Q: What does r²SCAN+rVV10 give for Sr3GeI2 in C2/m?
A: The ρ$_{calc}$ is 4.31 g/cm^3, the E$_{hull}$ (compound itself excluded from the hull) is -11 meV atom⁻¹ and the cohesive energy per atom is 3.49 eV per atom.

Task: estimate the B3LYP result for Sn$_{13}$AcLaBa$_{13}$O$_{42}$ in P1.
Answer: ρ$_{calc}$ 6.97 g/cm^3 and E$_{hull}$ (compound itself excluded from the hull) 11 meV atom⁻¹